When the beryllium–carbon complex (Be_C–Cᵢ) in diamond (C) (charge -1, spin 1/2, about C1 symmetry, nucleus: C with 3 C at 1.25 to 1.45 Å and 1 Be at 1.82 Å, part of the defect, 1.25 Å from the atom with the most spin) is calculated with HSE06 hybrid DFT (remark: this charge is never the stable one), the smallest-magnitude principal component of the carbon-13 HFC tensor is -19.8 MHz, the middle principal component of the carbon-13 HFC tensor (ordered by magnitude) is -24.3 MHz, the principal ¹³C hyperfine coupling constant of largest magnitude is -43.9 MHz and the part of the ¹³C hyperfine constant a_iso due to core-electron spin polarization is 8.97 MHz.
When the reaction Te-O + NH3 → Te-NH2 + H-O of one molecule with one Te-O bond in vitreous TeO₂ (breaking one 1.95 Å bond, chosen for its low saddle-point energy, between an attacked Te with 4 O ligands and a leaving O linking 2 Te at an angle of 134°) is calculated with r2SCAN on r2SCAN+rVV10 geometries (remark: barely checked against measurements; a learned potential made the glass; probably about 0.2 eV too low, to judge by coupled cluster on molecules; leaves out any barrier to the bond's final parting), the barrier height ΔE‡ relative to the infinitely separated molecule and glass is 0.91 eV and the activation energy Ea from the lowest-energy pre-reaction state at the bond is 0.57 eV.
When interstitial Zn near the interface of amorphous Al2O3 on amorphous InGaZn4O7 (1.9 Å into the amorphous InGaZn4O7 from interface 1, bonded to 4 O at charge +2) is calculated with r2SCAN meta-GGA (remark: one site in one model; shallow levels aren't counted; includes a wider rearrangement of the stack; the defect moves or rebonds away from this site), the stable charge state q for any EF in the a-InGaZn₄O₇ gap is 2 e.
When the reactant-side complex (gas-phase protolysis, BBr₃ + PH₃ → BBr₂PH₂ + HBr) (spin-zero state) is calculated with ωB97X-D3(BJ), the r(B–Br) of the scissile bond is 1.98 Å, the B–Br Mayer BO (bond cleaved in the reaction) is 1.17, the r(H–P) of the scissile bond is 1.40 Å, the H–P Mayer BO (bond cleaved in the reaction) is 0.94, the distance between the B and P atoms that become bonded in the reaction is 1.94 Å and the Mayer bond order of the B–P bond formed in the reaction is 0.88.
We ran PBEsol on r2SCAN geometries on gold diffusion by exchange with a vacancy in Mo₃Al [Pm3̄n, #223] (occupying the Mo lattice site, associated with a missing Mo atom) (remark: not checked against measurements; an upper bound; activation energies built on it missed their lab check) and found that its Em along [010] is 3.65 eV, its upper bound on the migration barrier for three-dimensional diffusion is 4.13 eV and its energy of the highest solute–vacancy exchange transition state above the lowest-energy solute–vacancy pair is 2.55 eV.
We ran optB88-vdW//rev-vdW-DF2 on the formation of HCOO* and H* from HCOOH* on the Mo(321) slab with Cp preadsorbed at a surface density of 2.4 nm⁻² (1.67 nm² of surface per periodic cell) (remark: the same calculation in rev-vdW-DF2 missed its lab check on clean surfaces' barriers; the layer has a lower arrangement that the search missed; the clean surface's cell may differ in width) and found that its transition-state energy relative to that on the clean surface, both referenced to the gas phase is -0.32 eV.
We ran rev-vdW-DF2 on the band of the rock of CH2 bonded to C and Zn (one mode per cell) at the reacting site after the step O-SiMe3* + ZnEt2 → O-ZnEt* + SiMe3Et (earlier: SiMe3(NMe2) binds at O-H and loses NMe2 as HNMe2) on hydroxylated α-Al2O3(0001), with 15.3 bridging OH per nm² (1.4 nm² cell) (remark: such values missed their lab check in r2SCAN+rVV10; the product may have lower forms) and found that its harmonic vibrational frequency is 619 1/cm.
When conversion of the ring species cyclo[C(CHC)CH(O)CHCHCH]* to cyclo[C(CHC)CH(O)CHCCH]* with release of H* onto Rh(100) is calculated with r2SCAN+rVV10//rev-vdW-DF2 (remark: not checked against measurements), the energy of reaction with all species adsorbed separately is 0.48 eV.